Calculated properties

| crystal | functional | remark | result |
|---|---|---|---|
| amorphous Ga10Ge15Se75 | r²SCAN+rVV10 | a learned potential made the glass | harmonic lattice specific heat CV at 500 K 0.317 kJ/(kg K); harmonic lattice specific heat CV at 600 K 0.319 kJ/(kg K) |
| amorphous Zn0.64Ge0.3In0.06O1.33 | r²SCAN+rVV10 | a learned potential made the glass | ion-clamped dielectric constant 3.84; static dielectric constant (electronic + ionic) 13.1 |
| amorphous Al58La33Si9 oxide | r2SCAN | a learned potential made the glass | formation energy per atom -3.326 eV per atom |
| amorphous Ge32Se35Te33 | r²SCAN+rVV10 | a learned potential made the glass | density 4.77 g/cm3 |
| amorphous Sn0.65In0.26Al0.09O1.825 | r²SCAN+rVV10 | a learned potential made the glass | Cahill-Pohl lower limit to the thermal conductivity at room temperature 0.95 W/(m·K); Cahill-Pohl lower limit to the thermal conductivity at high T 1.1 W/(m·K); longitudinal speed of sound 5.23 km s⁻¹; transverse sound velocity vt 2.65 km s⁻¹ |
| amorphous Al10B14Co27Fe49 | r2SCAN | a learned potential made the glass; some cells are partly ordered; this method failed its lab check | lattice component of the thermal conductivity at room temperature 0.94 W/(m·K) |
| amorphous Hf50Al28Si22 oxide | r²SCAN+rVV10 | a learned potential made the glass | mean Born effective charge of aluminum 2.94 e; mean Born effective charge of hafnium 4.66 e; mean Born effective charge of oxygen -2.10 e; mean Born effective charge of silicon 3.50 e |
| amorphous Si0.86La0.14OxNy (N/(N+O) = 0.62) | r²SCAN+rVV10 | a learned potential made the glass | density 3.523 g/cm3; Young's modulus 156.258 GPa; average cation coordination 4.420; average bond distance 1.910 Å; formation energy per atom -1.843 eV per atom |